Simulation summary

[r2SCAN] Be2GeO4 (Pnma, orthorhombic), (2 1 0) facet: surface energy = 0.80 J m⁻²
[r2SCAN] CaAl2N2 (P63/mmc, hexagonal): crystallographic density Dx = 3.16 g/cm³, decomposition energy (negative if stable) = 170 meV/atom, cohesive energy per atom = 4.91 eV/atom
[r²SCANh] Mg2Ti3O8 (C2/m, monoclinic): low-frequency dielectric constant = 36.2
[OFR2] Co3CuN (Pm-3m, cubic): maximum local moment m_max = 1.38 μ_B, spontaneous magnetization = 1.03 T, magnitude of the spin polarization at the Fermi level = 60 %, energy advantage of parallel spin alignment over the best alternative arrangement = 53 meV per magnetic atom